{"formula": "amorphous SiO2 with 1.4 free OH per nm²", "case": "etch step (*O)3Si(OH) + HF(g) + NH3(g) → (*O)3SiF + H2O(g) + NH3(g) (HF replacing OH, with NH3 as the proton's relay), at the Si that starts bonded to O at 1.62, O at 1.63, O at 1.65 and O at 1.66 Å, whose 1.62 Å bond breaks, 1.45 nm² cell", "xc": "HSE06-D3(BJ)//r2SCAN+rVV10", "remark": "not checked against measurements; one patch of a glass that a learned potential made; one site of one small amorphous model; the surface is metastable, as it has a lower form", "ΔE_ads of the co-adsorbed reactant pair (negative if favorable) [eV]": -1.43, "reaction energy from separated reactants to separated products [eV]": -0.36, "reaction energy before product desorption (relative to isolated reactants) [eV]": -0.81, "total desorption energy of the two gaseous products [eV]": 0.45}